Simulation summary

Hf-Au-In compound HfAuIn (F-43m) / GGA-PBEsol / Δn (ne − no) 0.000